low-cristobalite SiO₂(101) (single-silanol coverage: 4.9 nm⁻²), band of the Hf-O stretch of O bonded to Hf and Zn (mixed with the motion of the slab's own bonds; one mode per cell) at the reacting site after the step Hf-O-H* + ZnEt2 → Hf-O-ZnEt* + C2H6 (earlier: HfCl4 binds at O-H and loses Cl as HCl, then H2O replaces the grafted group's Cl with OH, releasing HCl (three times)), cell area 1.6 nm² by PBEsol (remark: another conformer than in r2SCAN+rVV10; the product may have lower forms) => mean bond distance of the stretching bonds 1.983 Å